Simulation summary

Task: estimate the MACE-MPA-0 (machine-learned potential) result for ordered Hf0.5Ti0.5N (C2/m) (+2.4% biaxial strain in the (001) plane).
Answer: strain energy per atom 17.85 meV/atom and average in-plane stress (tensile positive) 10.77 GPa

Q: What does r²SCAN give for zinc blende HgSe (F-43m) (+3% biaxial strain in the (001) plane)?
A: The strain energy per atom is 5.359 meV/atom and the average in-plane stress (tensile positive) is 0.981 GPa.